r2SCAN on HSE06 geometries gives B on C's site in 4H-SiC (P63mc) (4H polytype, charge 0, spin 1/2, on the quasi-cubic site of C, about C1 symmetry, nucleus: C with 4 Si at 1.87 to 1.90 Å, 3.15 Å from the atom with the most spin) (remark: in a test radical the isotropic part was over 25% off the all-electron value) an isotropic ¹³C hyperfine coupling constant of 4.29 MHz and a ¹³C anisotropic hyperfine parameter b (A∥ = a + 2b) of 2.95 MHz.
r2SCAN+rVV10 predicts that a surface Si atom (bonded to Cl and 2 Si, and to C of the adsorbate; 1.8 Å below the adsorbate-free surface's top heavy atom) beside reacted CF3COOH (inserted into a surface Si-Si bond) on 2×1-reconstructed Si(100) slab with both atoms of every dimer singly Cl-terminated (adsorbed at an areal density of 0.85/nm²) (remark: other products may be lower) has a r(Si-Cl) of 2.04 Å, a shortest Si–Si bond length of 2.34 Å, a maximum Si–Si bond length of 2.36 Å and a d(Si–C_ads) of 1.93 Å.
r²SCAN gives hexagonal Au₂InGa₂ (P6₃/mmc, hexagonal) (remark: not checked against measurements) a (ħω_p,a)² of 52.7 eV² and a square of the intraband plasma energy along the c axis of 24.9 eV².
r2SCAN+rVV10 + transition-state theory with a kT/h prefactor predicts that a Si dangling bond (backed by three Si, a centre of the Pb family) near the interface of Si₄O₅N₂ layer on Si(001) (0.9 Å into the Si from interface 1, total charge 0, reaction: Si-H + HF → Si-F + H2) (remark: one path at one site in one model; the reactants have a lower arrangement; not checked against measurements) has a log10 kf (kf in s⁻¹, ZPE-corrected) at 125 °C of -2.6 and a log10 kf (kf in s⁻¹, ZPE-corrected) at 400 °C of 4.0.
r²SCAN gives an N vacancy near the interface of Si3N4 on the polar faces of Al0.25Ga0.75N (5.3 Å into the amorphous Si3N4 from interface 2, the N face, (000-1), of Al0.25Ga0.75N against Si3N4, at a site bonded to 3 Si, Fermi level at the VBM of Al0.25Ga0.75N, against N2 molecules) (remark: one site in one model; a lower state of another sort isn't counted; not checked against measurements) a formation energy for a defect charge of 0 of 3.03 eV.
RPBE//rev-vdW-DF2 predicts that an adlayer of CN on Si-terminated CoSi2(111) (1.12 nm² cell) (remark: not checked against measurements) has an adsorbate formation energy, averaged over all adsorbates at 0.9/nm², with respect to CH₄(g), NH₃(g) and H₂(g) of 3.03 eV, an adsorbate formation energy, averaged over all adsorbates at 3.6/nm², with respect to CH₄(g), NH₃(g) and H₂(g) of 2.98 eV, an adsorbate formation energy, averaged over all adsorbates at 5.4/nm², with respect to CH₄(g), NH₃(g) and H₂(g) of 3.01 eV, an adsorbate formation energy, averaged over all adsorbates at 8.1/nm², with respect to CH₄(g), NH₃(g) and H₂(g) of 3.06 eV and an adsorbate formation energy, averaged over all adsorbates at 9.0/nm², with respect to CH₄(g), NH₃(g) and H₂(g) of 3.18 eV.
r2SCAN with HSE06 band edges + a polaron self-interaction correction gives Gd_Si in alpha-quartz SiO₂ (P3₂21, trigonal) (remark: a charge may not be stable; this method missed its lab check on levels) a zero-phonon line for electron capture in charge state 0 of 5.20 eV, a relaxation energy E_rel (electron capture, initial charge 0) of 1.33 eV, a mean phonon energy ħω for electron capture at q = 0 of 82 meV, a Huang–Rhys factor (lower bound) for electron capture in the 0 charge state of 16.1, a classical NMP barrier (e⁻ capture, initial charge state 0) of 2.81 eV and a PL FWHM (300 K, electron capture, initial charge 0) of 0.81 eV.
r2SCAN-D4//PBE0-D3(BJ) predicts that the gas-phase reaction HfCl3(NiPr2) → HfCl3(NHiPr) + propene (remark: not checked against measurements) has an enthalpy of reaction at 298 K of 76.2 kJ mol⁻¹.
RPBE//r2SCAN+rVV10 gives the reaction BH3(g) → BH2* + H* (dissociative adsorption) at two neighbouring rebonded atoms at a step's foot (bare Ge and bare Ge) on H-covered Si(001)-(2×1) with rebonded SB step edges, apart from the reacting sites (4.73 nm² surface cell) (remark: r2SCAN+rVV10 missed its lab check on barriers; a higher saddle may lie on the way; the saddle covers only a later part of the step) an activation energy relative to the initial point of the path of 0.07 eV, a saddle-point energy relative to the separated reactants of -0.99 eV and a ΔE‡_rev of 0.37 eV.
r²SCAN predicts that Ru migration by the vacancy mechanism in ZrN (Fm-3m) (on N's site, paired with a vacancy of N) (remark: this method missed its lab check) has an extrinsic diffusion activation energy (fixed vacancy concentration) of 3.10 eV.
HSE gives a substitutional fluorine impurity (F_O) in amorphous In-Ga-Zn-O of composition In:Ga:Zn = 5:1:6 (at an O site originally bonded to Zn at 1.97 Å, In at 2.05 Å, In at 2.12 Å, Zn at 2.33 Å, Fermi level at the conduction band minimum, against ½F2 and ½O2) (remark: a learned potential made the glass; not checked against measurements; one site in one model; includes a lasting rearrangement of the glass) an energy of formation for charge state -1 of 1.29 eV.
r²SCAN gives a substitutional vanadium impurity at the Hf site in monoclinic HfO₂ a N_unpaired (q = +1) of 0.0, a N_unpaired (q = 0) of 1, a N_unpaired (q = -1) of 2, a N_unpaired (q = -2) of 3, a V site-projected magnetic moment inside the PAW augmentation sphere, defect charge 0 of 1.03 μB and a V site-projected magnetic moment inside the PAW augmentation sphere, defect charge -1 of 1.84 μB.
rev-vdW-DF2 predicts that Mo(NH₂)F₆* decomposition to Mo(NH)F₆* + H* over Mo/N-terminated β-Mo₂N(001) (remark: this method missed its lab check) has a forward activation barrier from the adsorbed reactant of 1.23 eV.
r2SCAN ΔSCF on r2SCAN+rVV10 geometries gives a surface Ti atom (bonded to 7 Si, and to N of the adsorbate; level with the adsorbate-free surface's top heavy atom) beside intact adsorbed NH2 on TiSi₂(001) (Strukturbericht C54, clean surface) (adsorbed at an areal density of 0.64/nm²) (remark: its lab check passed, but had no case like this; the thin slab distorts; the surface is metastable, as it has a lower form; its calibration, in a metal, may not carry over) a Ti 2p3/2 core-level binding energy relative to EF (calibrated against one experimental peak) of 453.96 eV.
r2SCAN+rVV10//rev-vdW-DF2 predicts that the bond scission of adsorbed CHNC that gives CNC* and H* on cobalt (0001) (remark: the same calculation in rev-vdW-DF2 missed its lab check) has a forward activation barrier from the adsorbed reactant of 0.88 eV.
scalar-relativistic CCSD(T) predicts that a neutral Y atom interacting with a neutral Lu atom in vacuum (lowest state found, impact parameter b = 0, vs. Ecm) (remark: not checked against measurements; less sure, as one determinant describes the pair poorly) has an apsis of the collision at 3000 eV of 0.511 Å.
transition-state theory on rev-vdW-DF2//r2SCAN+rVV10 predicts that tetrakis(dimethylamido)hafnium adsorbed on a full inhibitor layer of pyridine (bound by pyridine → C5H4N* + ½ H2; 4.7 per nm²), less one molecule per cell, on bare W(110) (1.48 nm² cell) (remark: not checked against measurements; with estimated vibrations) has an activation energy of non-dissociative desorption at 250 °C (Arrhenius) of 0.80 eV, a log10 k_des (k_des in s⁻¹) for desorption of the intact molecule at 150 °C of 9.6, a log10 k_des (k_des in s⁻¹) for desorption of the intact molecule at 250 °C of 11.4 and a log10 k_des (k_des in s⁻¹) for desorption of the intact molecule at 350 °C of 12.6.
r2SCAN-D4/SMD//B3LYP-D4 predicts that the SiH(OH)-Si + F⁻ reaction in water (Si–Si cleavage, (100)-like edge of the H-capped Si10 cage) (microsolvated by 3 extra waters, 1 mol/L etchant, associative route) (remark: this method missed its lab check; the change with temperature is unreliable) has a log10 k (Eyring, per bond, k in s⁻¹, 80 °C, 1 M etchant) of 4.4.
rev-vdW-DF2 predicts that P in place of one Cu atom 1.8 Å below the Cu(100) surface (remark: this method missed its lab check on pure metals) has a substitution energy of P for Cu (P referenced to gas-phase PH₃ minus 3/2 H₂, Cu to solid Cu) of -0.06 eV and an E_seg (vs. equivalent site 5.4 Å deep, negative when this site is preferred) of 0.16 eV.
optB88-vdW//rev-vdW-DF2 gives CH₃CH(CH₂)NC(CH₂)NC(CH₃)CH₃/NiSi(111) with mixed Ni/Si termination (remark: the same calculation in rev-vdW-DF2 missed its lab check; the surface itself rearranges) a formation energy referenced to gas-phase CH₄, NH₃ and H₂ of 5.55 eV.
RPBE + transition-state theory with r2SCAN vibrations predicts that tetragonal Ta₂Si (I4/mcm, tetragonal) (0.2 at.% Si-rich) (remark: the same calculation in r2SCAN missed its lab check on diffusion in compounds; a lower path may exist) has an Ea(Df.u., ∥ c, 300 °C) for net transport of whole formula units, non-tracer of 4.19 eV, a log10[Df.u. (cm² s⁻¹)] for net mass transport, not tracer diffusion, at 100 °C, ∥ c of -60.7, a log10[Df.u. (cm² s⁻¹)] for net mass transport, not tracer diffusion, at 300 °C, ∥ c of -40.9 and a log10[Df.u. (cm² s⁻¹)] for net mass transport, not tracer diffusion, at 400 °C, ∥ c of -35.4.
PBE0-D3(BJ) gives the gas-phase reaction Pd(hfac)2 + NH3 → Pd(NH2)(hfac) + Hhfac (hfac: hexafluoroacetylacetonato) (remark: not checked against measurements) an enthalpy of reaction at 298 K of 163.2 kJ mol⁻¹ and a ΔrS(298 K, 1 bar) of 75 J/(mol K).
PBE0-D3(BJ)//ωB97X-D3(BJ) predicts that the reaction SiH₃I(g) + SiH₄(g) → Si₂H₆(g) + HI(g) (remark: not checked against measurements) has a ΔH_rxn at 298 K of 70.1 kJ mol⁻¹.
r2SCAN+rVV10 gives the reaction Si-O + H2O → Si-OH + H-O of one molecule with one Si-O bond in silicon oxycarbide (amorphous, 9 at% C, 0 at% H, model formula Si₄₂C₁₀O₆₄) (at one 1.68 Å bond picked for a low transition state and for a low product, with the attacked Si bonded to 3 O and 1 C, and the leaving O to 2 Si at an angle of 125° to the bond, in the product) (remark: the glass is a bond-switching model) a Si(attacked)–O(leaving) distance of 3.55 Å, a Si···O separation of the attacked centre and the guest molecule's O of 1.63 Å, a separation between the incoming molecule's O and the transferred H of 1.68 Å and a separation between the departing oxygen and the hydrogen being transferred of 0.98 Å.